Computed values

| Crystal | Symmetry | Case | Functional | CQ(²⁵Mg) [MHz] | Atomic spin population (Voronoi partitioning) [electrons] |
|---|---|---|---|---|---|
| magnesium oxide | Fm-3m | Li replacing Mg next to N replacing O, charge +3, spin 1/2, about Cs symmetry, nucleus: Mg with 6 O at 2.03 to 2.38 Å, 3.3 Å from the atom with the most spin, mean of 2 alike | PBEsol on HSE06 geometries | 7.21 | 0.003 |